## amorphous Ga-Zn-O with Ga:Zn = 1:5, Zn atom (bonded to 4 O; 3.61 Å from the defect) at an O vacancy (charge 0; the missing O was bonded to 4 Zn; nearest metals Zn at 1.5 Å, Zn at 1.8 Å, Zn at 1.9 Å, Zn at 2.5 Å and Zn at 3.3 Å)
r2SCAN results
remark: not checked against measurements; a learned potential made the glass; with the core hole its sign may differ
initial-state ΔBE(Zn 1s) vs. the Zn mean in the defect-free film: -0.24 eV
change in the atom's initial-state Zn 1s binding energy on introducing the defect: 0.29 eV

## amorphous Ga-Zn oxide (Ga:Zn = 1:1), Zn atom (bonded to 4 O; 2.59 Å from the defect) at an O vacancy holding two H (charge +2; as one H on metal and a hydroxyl; the missing O was bonded to 2 Ga and 1 Zn; nearest metals Zn at 1.7 Å, Ga at 1.8 Å, Ga at 3.0 Å, Ga at 3.1 Å and Ga at 3.6 Å)
r2SCAN results
remark: not checked against measurements; a learned potential made the glass; includes a lasting rearrangement of the glass; without the cell's charged background, about 0.2 eV higher per unit of positive charge; with the core hole its sign may differ
initial-state ΔBE(Zn 1s) vs. the Zn mean in the defect-free film: -0.31 eV
change in the atom's initial-state Zn 1s binding energy on introducing the defect: 0.20 eV

## amorphous In-Zn oxide (In:Zn = 1:2), Zn atom (bonded to 4 O; 3.92 Å from the defect) at an O vacancy holding two H (charge 0; as two H on metals; the missing O was bonded to 2 In and 1 Zn; nearest metals Zn at 1.8 Å, In at 1.9 Å, In at 2.4 Å, In at 3.1 Å and Zn at 3.6 Å)
r2SCAN results
remark: not checked against measurements; a learned potential made the glass; with the core hole its sign may differ
initial-state ΔBE(Zn 1s) vs. the Zn mean in the defect-free film: 0.55 eV
change in the atom's initial-state Zn 1s binding energy on introducing the defect: 0.43 eV

## amorphous Ga-Zn oxide (Ga:Zn = 1:2), Zn atom (bonded to 4 O; 3.80 Å from the defect) at an O vacancy (charge 0; the missing O was bonded to 1 Ga and 2 Zn; nearest metals Zn at 1.3 Å, Ga at 1.6 Å, Zn at 1.7 Å, Zn at 3.4 Å and Ga at 3.5 Å)
r2SCAN results
remark: not checked against measurements; a learned potential made the glass; with the core hole its sign may differ
initial-state ΔBE(Zn 1s) vs. the Zn mean in the defect-free film: -0.30 eV
change in the atom's initial-state Zn 1s binding energy on introducing the defect: -0.10 eV